DFT results

We ran r2SCAN+rVV10 on a C atom (bonded to 3 H and O) of intact adsorbed SiMe3(OMe) on bare monoclinic ZrO2(-111) (coverage 0.75 per nm²) (remark: at best metastable, as a reacted form is lower) and found that its interatomic distance between bonded C and H atoms is 1.09 Å, its interatomic distance between bonded C and O atoms is 1.45 Å and its height along the surface normal, measured from the adsorbate-free slab's topmost heavy atom is 1.8 Å.
We ran r²SCAN on Ar impurity at the Σ9 (114)[1-10] symmetric tilt grain boundary in body-centered cubic Mo (solute on the Mo site 1.5 Å away from the interface plane, boundary area of 0.84 nm² per solute atom) (remark: this method missed its lab check) and found that its dopant or impurity segregation energy, bulk Mo substitutional site as zero (negative if trapped) is -1.50 eV.
When Co(Al) in sapphire (alumina) (charge -2, spin 1, about C3 symmetry, nucleus: Al with 6 O at 1.90 to 1.93 Å, 2.6 Å from the atom with the most spin) is calculated with DD-PBE0 on HSE06 geometries, the quadrupole coupling constant CQ(²⁷Al) is 1.22 MHz and the spin-up minus spin-down electron count in the atom's Voronoi cell is -0.003 electrons.
When a C atom (bonded to 2 C and 2 Co) of intact adsorbed dicobalt hexacarbonyl tert-butylacetylene on bare monoclinic HfO2(-111) (coverage 0.76 per nm²) is calculated with r2SCAN on r2SCAN+rVV10 geometries (remark: at best metastable, as a reacted form is lower), the Q_Bader of C (ground state) is -0.30 e.